At the r²SCAN+rVV10 level, Li2MgZrTe4 [P2/m] shows an electron density of states mass of 0.58 m_e, an effective density of conduction states at 300 K of 1.1e+19 per cm³, a distance to the next conduction band of 1.11 eV, a hole mass of 0.40 m_e, a hole density of states mass of 1.0 m_e and an effective density of valence states at 300 K of 2.6e+19 per cm³. According to r²SCAN+rVV10, Na2BeSnCl6 [R3] has an electron density of states mass of 4.5 m_e, an effective density of conduction states at 300 K of 2.4e+20 per cm³, a distance to the next conduction band of 0.16 eV, a hole mass of 6.9 m_e, a hole density of states mass of 14 m_e and an effective density of valence states at 300 K of 1.3e+21 per cm³.